Computed values

We ran GGA-PBEsol on Ga₂PdNiZr₈ (space group P422, No. 89) and found that its bulk modulus B is 122 GPa.

When CdPtPd2 (space group P4/mmm) is calculated with r²SCAN, the DOS within ~0.2 eV of E_F is 0.880 states/eV per atom, the mean Fermi velocity ⟨v_F⟩ is 4.056 10⁵ m/s, the G_VRH is 43.05 GPa, the E_VRH is 119.2 GPa, the c11 is 209.0 GPa and the c12 is 140.5 GPa.

We ran GGA-PBEsol on Ag2CdSnTe4 (space group I-42m) and found that its formation energy from the elements is -0.16 eV/atom.

When InSnSb (space group P63mc) is calculated with HSE (remark: doubtful: it includes the strain energy of another functional's geometry), the formation energy from the elements is 0.02 eV/atom.

We ran WC on NbTa₃ (space group Cmcm, No. 63) (+1.12% shear strain between [001] and [100]) and found that its calculated bandgap is 0.00 eV.

When Mg2Pt9Au (space group P4/mmm) is calculated with PET-OMat-S (machine-learned potential), the lowest q = 0 optical phonon frequency ν_opt (minus sign if imaginary) is 48.77 cm-1.

When Ti₂ScB₆ (space group P6/mmm, No. 191) (on the lattice of ScV2B6) is calculated with r²SCAN, the ⟨d_NN⟩ is 1.944 Å and the ⟨d⟩ from the Ti site to its 12 NNs is 2.347 Å.

We ran MACE-MPA-0 (machine-learned potential) on Al₃AuIn₃Ge₂ (space group P6̄2m, No. 189) (+1.2% biaxial strain in the (10-10) plane) and found that its energy difference ΔE with respect to the unstrained lattice is 0.906 meV per atom and its average in-plane normal stress (+ tensile, − compressive) is 0.581 GPa.

When C₅H₄N₂O₃Se₂ (space group P1̄, No. 2) (at 2 GPa) is calculated with rVV10, the calculated E_g (direct) is 2.078 eV.

We ran HISS on Zn₃Mg₃Ni₄Sr₂ (space group P2/m, No. 10) (remark: doubtful: it includes the strain energy of another functional's geometry) and found that its energy relative to the ordered Cmmm structure is -12.71 meV per atom.

We ran MS-PBEl on Ba3HfSnO7 (space group I4mm) and found that its conduction-band effective mass is 0.54 m_e.

When AlAg₃S₄ (space group Pc, No. 7) is calculated with PET-OMat-S (machine-learned potential), the cell volume per atom is 22.5 A^3/atom.

We ran r²SCAN on Ga₃NiCo₂ (space group P4/mmm, No. 123) (-1.5% biaxial strain in the (001) plane) and found that its cell volume per atom is 11.6 A^3/atom.

When Nb₂Na₂SeS₅ (space group Cm, No. 8) is calculated with r²SCAN, the DOS within ~0.2 eV of E_F is 0.116 states/eV per atom.

We ran r²SCAN on RhZnTe (space group F4̄3m, No. 216) (-2.4% biaxial strain in the (110) plane) and found that its volumetric mass density is 8.684 g/cm3, its ⟨d_NN⟩ is 2.619 Å, its shortest Rh–neighbor distance in the first coordination shell is 2.616 Å, its d_max from Rh to its first coordination shell is 2.666 Å and its relative change in the (110) interplanar spacing is 3.175 %.

When PtPd₂V₃ (space group P4/mmm, No. 123) (+1.6% uniaxial strain along [110]) is calculated with GGA-PBEsol, the cell volume per atom is 13.7 A^3/atom.

When Al₂CoIr₂MnZr₂ (space group P4̄m2, No. 115) is calculated with PBEsol+SOC, the DOS within ~0.2 eV of E_F is 0.504 states/eV per atom and the maximum atom-resolved spin moment is 0.002 μ_B.

We ran r²SCAN on Al₂Li₅ (space group C2/c, No. 15) and found that its cell volume per atom is 16.9 A^3/atom.

We ran GW (G₀W₀@r²SCAN) on Mg3CdZnSeTe4 (space group Cm) and found that its calculated E_g (direct) is 2.654 eV.

In the lab, unstrained LuVO4 (I41/amd) shows a band gap of 3.8 eV (single crystal). When scheelite lutetium vanadate (+1.6% biaxial strain in the (001) plane) is calculated with HSE, the calculated E_g (direct) is 4.266 eV, the hole effective mass m_h* harmonically averaged over directions is 2.394 m_e, the energy difference ΔE with respect to the unstrained lattice is 5.146 meV per atom and the average in-plane normal stress (+ tensile, − compressive) is 4.538 GPa.

We ran SG4 on Al₃Cu₄PtNi₂ (space group P3m1, No. 156) and found that its DOS within ~0.2 eV of E_F is 0.410 states/eV per atom.

We ran HSE on Ta4W2Mo3 (space group P-3m1) and found that its DOS within ~0.2 eV of E_F is 0.496 states/eV per atom.

We ran GGA-PBEsol on Al₂ScLaO₆ (space group Imm2, No. 44) and found that its cell volume per atom is 10.2 A^3/atom.

When AlInIr₂Ti₂Mg₂ (space group P4̄m2, No. 115) (+1% biaxial strain in the (001) plane) is calculated with HSE, the calculated E_g (direct) is 1.587 eV, the median photon energy of the optical transitions is 3.483 eV, the energy difference ΔE with respect to the unstrained lattice is 1.270 meV per atom and the average in-plane normal stress (+ tensile, − compressive) is 1.462 GPa.